Calculated properties

With DFT (r2SCAN), we obtain for Sn2Ge3Si3 (Cmm2, No. 35) a formation energy of 0.09 eV per atom. With DFT (r2SCAN), we obtain for BeMg3S4 (Cm, No. 8) a formation energy of -1.50 eV per atom. With DFT (LDA), we obtain for GaAl4P2As3 (I-4m2, No. 119) a formation energy of -0.51 eV per atom. With PET-OMat-S (machine-learned potential), we obtain for Zr2AlC (R-3m, No. 166) a formation energy of -0.69 eV per atom. Calculations on BaSrScSbO6 (Cm, No. 8) with DFT (r2SCAN) yield a formation energy of -2.95 eV per atom. Calculations on SrLaGa4 (I-4m2, No. 119) with hybrid DFT (HSE06) (remark: doubtful: it includes the strain energy of another functional's geometry) yield a formation energy of -0.62 eV per atom. Calculations on Al4HfZrN4 (P2/m, No. 10) with r2SCAN+rVV10 yield a formation energy of -1.19 eV per atom. Calculations on Re3Se4Te2 (P-3m1, No. 164) with DFT (PBEsol) (remark: doubtful: it includes the strain energy of another functional's geometry) yield a formation energy of 0.20 eV per atom. With DFT (PBEsol), we obtain for RbNa2P (Pmmn, No. 59) a formation energy of -0.28 eV per atom. With rev-vdW-DF2, we obtain for K2Li2SnSe4 (C2/m) a formation energy of -0.98 eV per atom. With DFT (LDA), we obtain for Ta3VW4 (P4/mmm, No. 123) a formation energy of -0.08 eV per atom. With MACE-MPA-0 (machine-learned potential), we obtain for CdAl2Se4 (Cccm, No. 66) a formation energy of -0.67 eV per atom.